r2SCAN gives strontium zinc silicide (Sr₂ZnSi) (P2₁/m) an average partial charge on strontium by Bader partitioning of 1.30 e, an average partial charge on zinc by Bader partitioning of -0.86 e and an average partial charge on silicon by Bader partitioning of -1.74 e.

r2SCAN gives calcium ruthenium osmium oxide (Ca₂RuOsO₆) (P2₁/m) an average partial charge on calcium by Bader partitioning of 1.60 e, an average partial charge on ruthenium by Bader partitioning of 1.66 e, an average partial charge on osmium by Bader partitioning of 2.16 e and an average partial charge on oxygen by Bader partitioning of -1.17 e.

r2SCAN+rVV10 predicts that strontium aluminum iodide (Sr₅AlI₅) (C2/m) has an average partial charge on strontium by Bader partitioning of 1.40 e, an average partial charge on aluminum by Bader partitioning of -2.62 e and an average partial charge on iodine by Bader partitioning of -0.87 e.

r2SCAN gives LiMgPdSn-type VFeCoAl an average partial charge on vanadium by Bader partitioning of 0.97 e, an average partial charge on iron by Bader partitioning of -1.34 e, an average partial charge on cobalt by Bader partitioning of -1.43 e and an average partial charge on aluminum by Bader partitioning of 1.80 e.

r2SCAN gives LaMg₃Ru intermetallic (P2₁/m) an average partial charge on lanthanum by Bader partitioning of 0.98 e, an average partial charge on magnesium by Bader partitioning of 0.72 e and an average partial charge on ruthenium by Bader partitioning of -3.15 e.

r2SCAN+rVV10 predicts that Au2Se (P4/nmm) has an average partial charge on gold by Bader partitioning of 0.05 e and an average partial charge on selenium by Bader partitioning of -0.11 e.

r2SCAN+rVV10 predicts that C₈H₁₆Br₂CuN₈O₂ (P2₁/c) has an average partial charge on copper by Bader partitioning of 1.02 e, an average partial charge on carbon by Bader partitioning of 0.61 e, an average partial charge on oxygen by Bader partitioning of -1.13 e, an average partial charge on nitrogen by Bader partitioning of -0.46 e, an average partial charge on hydrogen by Bader partitioning of 0.07 e and an average partial charge on bromine by Bader partitioning of -0.59 e.

r2SCAN+rVV10 predicts that C₃₄H₂₀N₂O₈ (P1̄) has an average partial charge on carbon by Bader partitioning of 0.28 e, an average partial charge on hydrogen by Bader partitioning of 0.14 e, an average partial charge on oxygen by Bader partitioning of -1.22 e and an average partial charge on nitrogen by Bader partitioning of -1.29 e.

r2SCAN gives MoRh4Pt2 (P1) an average partial charge on molybdenum by Bader partitioning of 1.16 e, an average partial charge on rhodium by Bader partitioning of -0.06 e and an average partial charge on platinum by Bader partitioning of -0.45 e.

r2SCAN gives BaInIO₆ (P312) an average partial charge on barium by Bader partitioning of 1.72 e, an average partial charge on indium by Bader partitioning of 1.99 e, an average partial charge on iodine by Bader partitioning of 3.61 e and an average partial charge on oxygen by Bader partitioning of -1.22 e.

r2SCAN+U predicts that strontium magnesium iron oxide (Sr₂MgFeO₆) (Fm3̄m) has an average partial charge on strontium by Bader partitioning of 1.63 e, an average partial charge on magnesium by Bader partitioning of 1.76 e, an average partial charge on iron by Bader partitioning of 2.02 e and an average partial charge on oxygen by Bader partitioning of -1.17 e.

r2SCAN+U predicts that nickel palladium oxide (NiPdO₃) (C2/c) has an average partial charge on nickel by Bader partitioning of 1.36 e, an average partial charge on palladium by Bader partitioning of 1.49 e and an average partial charge on oxygen by Bader partitioning of -0.95 e.

r2SCAN predicts that Ba₂Mg₆AgGa intermetallic (R3̄m) has an average partial charge on barium by Bader partitioning of 1.08 e, an average partial charge on magnesium by Bader partitioning of 0.96 e, an average partial charge on silver by Bader partitioning of -4.07 e and an average partial charge on gallium by Bader partitioning of -3.88 e.

r2SCAN predicts that alpha-C2SH (Ca₂SiO₃(OH)₂) has an average partial charge on calcium by Bader partitioning of 1.63 e, an average partial charge on hydrogen by Bader partitioning of 0.60 e, an average partial charge on silicon by Bader partitioning of 3.30 e and an average partial charge on oxygen by Bader partitioning of -1.55 e.

r2SCAN+U predicts that calcium iron rhodium oxide (Ca₃FeRhO₆) (R3̄c) has an average partial charge on calcium by Bader partitioning of 1.58 e, an average partial charge on iron by Bader partitioning of 1.77 e, an average partial charge on rhodium by Bader partitioning of 1.23 e and an average partial charge on oxygen by Bader partitioning of -1.29 e.

r2SCAN gives bismuth magnesium titanium oxide (Bi₂MgTiO₆) (P2₁/c) an average partial charge on bismuth by Bader partitioning of 1.96 e, an average partial charge on magnesium by Bader partitioning of 1.76 e, an average partial charge on titanium by Bader partitioning of 2.32 e and an average partial charge on oxygen by Bader partitioning of -1.34 e.